| formula | symmetry | method | result |
|---|---|---|---|
| Sc4Ti2Sn3C3 | C2/c | DFT-r2SCAN | average partial charge on scandium by Bader partitioning 1.60 e; average partial charge on titanium by Bader partitioning 1.55 e; average partial charge on tin by Bader partitioning -1.00 e; average partial charge on carbon by Bader partitioning -2.17 e |
| intermetallic CaRh4In3 | P4/mmm | DFT-r2SCAN | average partial charge on calcium by Bader partitioning 1.28 e; average partial charge on rhodium by Bader partitioning -0.75 e; average partial charge on indium by Bader partitioning 0.57 e |
| O6 Pd1 Se2 | P21/c | DFT-r2SCAN | average partial charge on palladium by Bader partitioning 1.56 e; average partial charge on selenium by Bader partitioning 2.09 e; average partial charge on oxygen by Bader partitioning -0.96 e |
| intermetallic VRu5Ga4 | P4/mmm | DFT-r2SCAN | average partial charge on vanadium by Bader partitioning 1.22 e; average partial charge on ruthenium by Bader partitioning -0.67 e; average partial charge on gallium by Bader partitioning 0.54 e |
| BaAu | Pm-3m | DFT-r2SCAN | average partial charge on barium by Bader partitioning 1.23 e; average partial charge on gold by Bader partitioning -1.23 e |
| Ge1 Te2 Zr6 | P-62m | DFT-r2SCAN | average partial charge on zirconium by Bader partitioning 0.91 e; average partial charge on germanium by Bader partitioning -1.99 e; average partial charge on tellurium by Bader partitioning -1.74 e |
| Au2 Eu1 O16 S4 | C2/m | DFT-r2SCAN | average partial charge on europium by Bader partitioning 2.14 e; average partial charge on gold by Bader partitioning 1.24 e; average partial charge on sulfur by Bader partitioning 4.07 e; average partial charge on oxygen by Bader partitioning -1.30 e |
| Cu1 Gd1 Se1 Sr1 Te2 | Cmcm | r2SCAN+rVV10 | average partial charge on strontium by Bader partitioning 1.50 e; average partial charge on gadolinium by Bader partitioning 1.76 e; average partial charge on copper by Bader partitioning 0.22 e; average partial charge on tellurium by Bader partitioning -1.13 e; average partial charge on selenium by Bader partitioning -1.21 e |
| O1 Se1 U1 | P4/nmm | DFT-r2SCAN | average partial charge on uranium by Bader partitioning 2.32 e; average partial charge on oxygen by Bader partitioning -1.29 e; average partial charge on selenium by Bader partitioning -1.03 e |
| lanthanum magnesium cobalt antimonide La2MgCoSb | P4/mmm | r2SCAN+rVV10 | average partial charge on lanthanum by Bader partitioning 1.16 e; average partial charge on magnesium by Bader partitioning 1.40 e; average partial charge on cobalt by Bader partitioning -1.98 e; average partial charge on antimony by Bader partitioning -1.73 e |
| intermetallic Ca3Mg11 | Immm | DFT-r2SCAN | average partial charge on calcium by Bader partitioning 1.30 e; average partial charge on magnesium by Bader partitioning -0.35 e |
| CaEu(CN2)Cl2 | Cm | DFT-r2SCAN | average partial charge on calcium by Bader partitioning 1.62 e; average partial charge on europium by Bader partitioning 1.60 e; average partial charge on carbon by Bader partitioning 1.73 e; average partial charge on nitrogen by Bader partitioning -1.66 e; average partial charge on chlorine by Bader partitioning -0.82 e |
| barium titanium molybdenum oxide Ba2TiMoO6 | I4/mmm | r2SCAN+U | average partial charge on barium by Bader partitioning 1.58 e; average partial charge on titanium by Bader partitioning 2.35 e; average partial charge on molybdenum by Bader partitioning 2.33 e; average partial charge on oxygen by Bader partitioning -1.31 e |
| copper magnesium oxide CuMgO2 | Cmmm | r2SCAN+U | average partial charge on copper by Bader partitioning 0.92 e; average partial charge on magnesium by Bader partitioning 1.75 e; average partial charge on oxygen by Bader partitioning -1.33 e |
| potassium yttrium zinc chloride KYZnCl6 | P-31c | r2SCAN+rVV10 | average partial charge on potassium by Bader partitioning 0.87 e; average partial charge on yttrium by Bader partitioning 2.19 e; average partial charge on zinc by Bader partitioning 1.24 e; average partial charge on chlorine by Bader partitioning -0.72 e |
| Sr4Ag2Zn | R-3m | DFT-r2SCAN | average partial charge on strontium by Bader partitioning 1.21 e; average partial charge on silver by Bader partitioning -1.78 e; average partial charge on zinc by Bader partitioning -1.28 e |